Calculated properties

## BaPt₂O₄ in No. 62, temperature: 300
r2SCAN meta-GGA results
lattice thermal conductivity in its best direction at 300 K by the Boltzmann equation in r2SCAN: 20.53 W/(m K)
mean lattice thermal conductivity with one isotope of each element at 300 K by the Boltzmann equation in r2SCAN: 11.00 W/(m K)
share of the heat-carrying phonons' scattering that is by four-phonon collisions at 300 K by the Boltzmann equation in r2SCAN: 4 %
free path beyond which half of the heat is carried at 300 K by the Boltzmann equation in r2SCAN: 28.1 nm

## Rb₃In₈ in No. 139
r²SCAN+rVV10 results
density: 5.37 g/cm³
energy above competing phases: 34 meV/atom
cohesive energy: 2.36 eV/atom
states at Fermi level: 0.49 per eV per atom